Calculated properties

1. Pb3SeTe2 (P3m1, #156): PET-OMat-S (machine-learned potential) (remark: doubtful: it relaxed to a cell whose proportions differ from the given one's by over 8%) formation energy -0.31 eV/atom
2. SrZn2 (Cmmm, #65): GGA-PBEsol formation energy -0.20 eV/atom
3. ScTaMn4 (P-6m2): r2SCAN+rVV10 (remark: doubtful: it includes the strain energy of another functional's geometry) formation energy 0.11 eV/atom
4. In6Se7 (P21/m, #11): PET-MAD-S 1.6 (machine-learned potential) formation energy -0.64 eV/atom
5. Hf3SnO8 (P-43m, #215): LDA formation energy -3.40 eV/atom
6. CdSn2Te3 (P-3m1, #164): GGA-PBE formation energy -0.28 eV/atom
7. SnGe2Si3N8 (Pm, #6): PET-OMAD-S (machine-learned potential) formation energy -0.57 eV/atom
8. Sn3HfZr2O9 (Cmmm, #65): GGA-PBEsol formation energy -2.41 eV/atom
9. NaAgO (I4/mmm), started as I4/mmm: GGA-PBE formation energy -0.84 eV/atom
10. MgCdZn3O5 (R3m, #160): GGA-PBE formation energy -1.56 eV/atom
11. InGa3Al2N6 (P3m1, #156): LDA (remark: doubtful: it includes the strain energy of another functional's geometry) formation energy -0.90 eV/atom
12. In2GaP3 (P3m1, #156): RPBE formation energy -0.28 eV/atom
13. Cs2PtBr3F3 (Fmm2, #42): GGA-PBEsol formation energy -1.65 eV/atom
14. Sn3S5Se (P3m1, #156): SevenNet-l3i5+D3(BJ) (machine-learned potential) formation energy -0.51 eV/atom
15. RbLaIrO4 (I4mm, #107): r²SCAN (remark: doubtful: it includes the strain energy of another functional's geometry) formation energy -1.99 eV/atom
16. TiSiC2 (R3m, #160): PET-OMat-S (machine-learned potential) formation energy -0.08 eV/atom
17. BiSbSe3 (Cm, #8): r2SCAN+D3(BJ) (remark: doubtful: it includes the strain energy of another functional's geometry) formation energy -0.31 eV/atom
18. Pd2CuSn (P21/m, #11): GGA-PBEsol formation energy -0.40 eV/atom
19. Ni3Cu (Cmmm, #65): GGA-PBEsol formation energy 0.03 eV/atom
20. AlGaNAs (Cm, #8): GGA-PBEsol formation energy -0.32 eV/atom
21. Fe3NiN (Pm-3m): SevenNet-l3i5 (machine-learned potential) formation energy -0.11 eV/atom
22. Hf2ZrGeO8 (Pm, #6): GGA-PBEsol formation energy -3.06 eV/atom
23. GeSi5 (I-4m2, #119): GGA-PBEsol formation energy 0.01 eV/atom
24. Ta6CN2 (P312, #149): GGA-PBE formation energy -0.84 eV/atom